{"formula": "Cd3S2Te3Zn2", "sg": "R3m, rhombohedral", "case": "(11-20) surface plane, 4.3 Å thick", "xc": "LDA", "CBM depth below vacuum [eV]": 3.58}
{"formula": "MnTi2Zr", "sg": "P4/mmm, tetragonal", "case": "(110) surface plane, 4.2 Å thick", "xc": "PBEsol", "surface energy γ [J/m²]": 1.90}
{"formula": "Au2Ga2Sn", "sg": "P63/mmc, hexagonal", "case": "Si atom occupying a Ga lattice site (SiGa), on 1 of 12 sublattice sites", "xc": "LDA", "mean density of states in a window of roughly ±0.4 eV centred on EF [states/eV per atom]": 0.331}
{"formula": "AlPt2Ti", "sg": "P4/mmm, tetragonal", "xc": "HISS+SOC", "calculated electronic band gap [eV]": 0.00}